orthorhombic MgV4O10 in Amm2 (at 300 K) was studied in r2SCAN+U, where its intragrain lattice thermal conductivity along a for a grain size of 100 nm equals 2.2 W/(m·K), its lattice thermal conductivity along the b axis within a single 100 nm grain equals 3.6 W/(m·K) and its intragrain lattice thermal conductivity along c for a grain size of 100 nm equals 1.5 W/(m·K). Within DFT-r2SCAN, orthorhombic SrDy2S4 in Pnma (at 300 K) is found to have an intragrain lattice thermal conductivity along a for a grain size of 100 nm of 0.94 W/(m·K), a lattice thermal conductivity along the b axis within a single 100 nm grain of 2.6 W/(m·K) and an intragrain lattice thermal conductivity along c for a grain size of 100 nm of 1.2 W/(m·K). Within r2SCAN+rVV10, rhombohedral K3Ag3As2 in R-3m (at 300 K) is found to have an intragrain lattice thermal conductivity along a for a grain size of 100 nm of 0.89 W/(m·K), a lattice thermal conductivity along the b axis within a single 100 nm grain of 0.89 W/(m·K) and an intragrain lattice thermal conductivity along c for a grain size of 100 nm of 0.64 W/(m·K). tetragonal CaHBr (calcium hydride bromide) in P4/nmm (at 300 K) was studied in r2SCAN+rVV10, where its intragrain lattice thermal conductivity along a for a grain size of 100 nm equals 4.0 W/(m·K), its lattice thermal conductivity along the b axis within a single 100 nm grain equals 4.0 W/(m·K) and its intragrain lattice thermal conductivity along c for a grain size of 100 nm equals 1.5 W/(m·K). Ca5MnSe6 in C2/m (at 600 K) was studied in r2SCAN+rVV10, where its intragrain lattice thermal conductivity along a for a grain size of 100 nm equals 1.6 W/(m·K), its lattice thermal conductivity along the b axis within a single 100 nm grain equals 1.6 W/(m·K) and its intragrain lattice thermal conductivity along c for a grain size of 100 nm equals 1.7 W/(m·K). monoclinic CaGe4O9 in C2 (at 300 K) was studied in DFT-r2SCAN, where its intragrain lattice thermal conductivity along a for a grain size of 100 nm equals 3.1 W/(m·K), its lattice thermal conductivity along the b axis within a single 100 nm grain equals 2.2 W/(m·K) and its intragrain lattice thermal conductivity along c for a grain size of 100 nm equals 5.7 W/(m·K). Within DFT-r2SCAN, triclinic Ba5Ti2N6 in P-1 (at 600 K) is found to have an intragrain lattice thermal conductivity along a for a grain size of 100 nm of 0.73 W/(m·K), a lattice thermal conductivity along the b axis within a single 100 nm grain of 0.89 W/(m·K) and an intragrain lattice thermal conductivity along c for a grain size of 100 nm of 0.91 W/(m·K). Within DFT-r2SCAN, Cu2ZnSnS4 in P-42m (at 300 K) is found to have an intragrain lattice thermal conductivity along a for a grain size of 100 nm of 4.5 W/(m·K), a lattice thermal conductivity along the b axis within a single 100 nm grain of 4.5 W/(m·K) and an intragrain lattice thermal conductivity along c for a grain size of 100 nm of 3.8 W/(m·K).